Simulation summary

formula & symmetry & method & formation energy [eV per atom] \\
\hline
Ni$_{3}$Te$_{2}$S$_{2}$ & No. 166 & r2SCAN & -0.18 \\
ScPtHg & No. 216 & r2SCAN & -0.70 \\
BeInAlTe$_{4}$ & No. 82 & HSE06 & -0.51 \\
Li2MnO2 & P-3m1 & HSE06 & -1.89 \\